Compound, Symmetry, Case, Method, Result
intermetallic PtNi8, I4/mmm, "(110) surface plane, 10.6 Å film", DFT (PBEsol), total magnetic moment per atom 0.65 μB per atom
KRhSe2, C2/m, -, SOGGA, Voigt–Reuss–Hill shear modulus 30.94 GPa; isotropic Young's modulus in the Voigt–Reuss–Hill (VRH) scheme 79.22 GPa; Poisson's ratio (Voigt–Reuss–Hill average) 0.280; longitudinal acoustic velocity (polycrystalline average) 4.268 km/s; shear sound speed (polycrystalline) 2.358 km/s; θD from elastic constants 277.6 K
Bi4Sb2Se4Te5, P1, "substitutional P impurity at the Sb site (next to 4 Se and 2 Te), 1 in 4", DFT-LDA, substitution energy E_sub 0.76 eV
tungsten vanadium sulfide WVS4, Pmma, "nanosheet, 1 layer", rev-vdW-DF2, N(E) within ~0.2 eV of EF 0.531 states/eV per atom